Calculated properties

triclinic ordered In0.5Ga0.5BAs2 (P1); r²SCAN; theoretical largest gap near E_F 0.426 eV; theoretical highest occupied to lowest unoccupied eigenvalue gap 0.426 eV
(0 1 0) orthorhombic PdAu3In surface (Cmcm), 10.7 Å film; GGA-PBEsol; γ_surf 1.2 J m⁻²